{"compound": "Rh6Ga5", "space_group": "I4/mmm", "method": "r²SCAN", "reaction energy for loss of solid Ga [eV per Ga atom]": 1.45}